DFT results

Crystal; Space group; Method; Onset of direct absorption at 1 per μm [eV]; Calculated onset above band gap [eV]; Onset of direct absorption at 10 per μm [eV]; Direct absorption at 589 nm [per μm]; Efficiency of an ideal solar cell 0.5 μm thick by direct absorption [%]
NaLiS; Pnma; r²SCAN shifted to the HSE06 gap; 4.41; 0.06; 5.19; 0.00; 0.0